{"compound": "WIrO₅", "space_group": "Pm, No. 6", "system": "substitutional nitrogen on the oxygen site (N_O) (next to 1 Ir and 1 W), 1 in 20", "method": "HSE", "mean density of states in a window of roughly ±0.4 eV centred on EF [states/eV per atom]": 0.195}
{"compound": "Sc₄GeBiTe₂", "space_group": "P2/m, No. 10", "method": "GGA-PBEsol", "average volume per atom [Å³/atom]": 24}
{"compound": "TaTi₃C", "space_group": "C2/m, No. 12", "system": "substitutional fluorine on the carbon site (F_C), 1 in 6", "method": "HSE", "remark": "doubtful: it relaxed to a cell whose proportions differ from the given one's by over 8%", "mean density of states in a window of roughly ±0.4 eV centred on EF [states/eV per atom]": 0.608}
{"compound": "VMg₆CaO₈", "space_group": "P4/mmm, No. 123", "system": "neutral magnesium vacancy (Vac_Mg) (site 1 of 3), 32-atom cell", "method": "PBEsol+DMFT", "maximum dynamically screened moment of a d shell in the paramagnetic state [μB]": 1.975, "maximum instantaneous local moment of a d shell [μB]": 2.157}